Q: What does PBE+U give for CaHfV2O8 (I-4m2, #119)?
A: The lattice parameter along the a axis is 7.064 angstrom and the unit-cell edge length c is 6.201 angstrom.

Task: estimate the SevenNet-0 (machine-learned potential) result for gadolinium orthogallate (GdGaO3) (R3c, #161).
Answer: elastic stiffness constant C44 60.38 GPa

Task: estimate the DFT-PBE result for SnCSi2O8 (P3m1) (remark: doubtful: it includes the strain energy of another functional's geometry).
Answer: E_f -1.69 eV/atom

Task: estimate the DFT-PBEsol result for cubic zirconium oxide sulfide.
Answer: crystal density 5.049 g/cm³, mean nearest-neighbor separation 2.242 angstrom, lattice parameter along the a axis 5.680 angstrom and average distance from the Zr site to its 3 nearest neighbors 2.073 angstrom
Measurements on it find a density of 4.87 g/cm³ (cubic) and a = 5.696 Å.

Task: estimate the DFT (r2SCAN) result for AgMnTaO4 (P4322, #95).
Answer: max. atomic spin moment ms 4.550 μB

Q: What does GFN1-xTB (tight binding) give for Ti4VC2N3 (R3m, #160)?
A: The mean atomic volume is 9.0 A^3/atom.

Task: estimate the PBE+D3(BJ) result for ordered Hf0.5Ti0.5S2 (P-3m1, #164) (remark: doubtful: the gap is so narrow that the bands may be crossed or inverted).
Answer: calculated band gap 0.13 eV

Task: estimate the Stillinger-Weber (force field) result for Cd6S3Se2Te (P31m, #157) (uniaxially strained by -1.5% along [1-100]).
Answer: E_strain 1.668 meV atom⁻¹ and uniaxial stress (tension positive) -1.309 GPa